Calculated properties

Crystal; System; Functional; Remark; Reaction energy before product desorption, relative to the separated reactants [eV]
clean Ru(0001); "reaction Hf(NMe2)4 → Hf(NMe2)3* + NMe2* (Hf(NMe2)4 = tetrakis(dimethylamido)hafnium) at a full inhibitor layer of hexafluoroacetylacetone (enol) (bound by Hhfac → C5HO2F6* + ½ H2; 2.5 per nm²), 1.57 nm² cell"; r2SCAN+rVV10; "not checked against measurements; the inhibitors move aside, over an unknown barrier"; 0.11